Computed values

According to DFT-r2SCAN, monoclinic Sr2ScF7 [P2_1/c, No. 14] has a vibrational free energy (50 K) of 47 meV/atom, a vibrational free energy (100 K) of 45 meV/atom, a vibrational free energy (200 K) of 33 meV/atom, a vibrational free energy (298 K) of 11 meV/atom, a vibrational free energy (600 K) of -95 meV/atom and a vibrational free energy (1000 K) of -293 meV/atom.
At the DFT-r2SCAN level, tetragonal Cu2InAlS4 [I-42m, No. 121] shows a vibrational free energy (50 K) of 41 meV/atom, a vibrational free energy (100 K) of 37 meV/atom, a vibrational free energy (200 K) of 20 meV/atom, a vibrational free energy (298 K) of -6 meV/atom, a vibrational free energy (600 K) of -127 meV/atom and a vibrational free energy (1000 K) of -347 meV/atom.
According to DFT-r2SCAN, enargite-type Cu3SbS4 has a vibrational free energy (50 K) of 34 meV/atom, a vibrational free energy (100 K) of 30 meV/atom, a vibrational free energy (200 K) of 11 meV/atom, a vibrational free energy (298 K) of -18 meV/atom, a vibrational free energy (600 K) of -150 meV/atom and a vibrational free energy (1000 K) of -384 meV/atom.
According to DFT-r2SCAN, kyawthuite (BiSbO4) has a vibrational free energy (50 K) of 63 meV/atom, a vibrational free energy (100 K) of 61 meV/atom, a vibrational free energy (200 K) of 50 meV/atom, a vibrational free energy (298 K) of 32 meV/atom, a vibrational free energy (600 K) of -61 meV/atom and a vibrational free energy (1000 K) of -240 meV/atom.
At the r2SCAN+rVV10 level, tetragonal In2SiTe [I-42d, No. 122] shows a vibrational free energy (50 K) of 27 meV/atom, a vibrational free energy (100 K) of 21 meV/atom, a vibrational free energy (200 K) of -5 meV/atom, a vibrational free energy (298 K) of -41 meV/atom, a vibrational free energy (600 K) of -194 meV/atom and a vibrational free energy (1000 K) of -458 meV/atom.
According to r2SCAN+rVV10, monoclinic Rb2SnSbH [P2_1/m, No. 11] has a vibrational free energy (50 K) of 42 meV/atom, a vibrational free energy (100 K) of 33 meV/atom, a vibrational free energy (200 K) of 4 meV/atom, a vibrational free energy (298 K) of -35 meV/atom, a vibrational free energy (600 K) of -196 meV/atom and a vibrational free energy (1000 K) of -465 meV/atom.
According to r2SCAN+U+rVV10, orthorhombic Cr2O5 [Pmmn, No. 59] has a vibrational free energy (50 K) of 82 meV/atom, a vibrational free energy (100 K) of 80 meV/atom, a vibrational free energy (200 K) of 72 meV/atom, a vibrational free energy (298 K) of 58 meV/atom, a vibrational free energy (600 K) of -20 meV/atom and a vibrational free energy (1000 K) of -177 meV/atom.
At the DFT-r2SCAN level, monoclinic BaS4O13 [C2/c, No. 15] shows a vibrational free energy (50 K) of 96 meV/atom, a vibrational free energy (100 K) of 93 meV/atom, a vibrational free energy (200 K) of 82 meV/atom, a vibrational free energy (298 K) of 64 meV/atom, a vibrational free energy (600 K) of -20 meV/atom and a vibrational free energy (1000 K) of -182 meV/atom.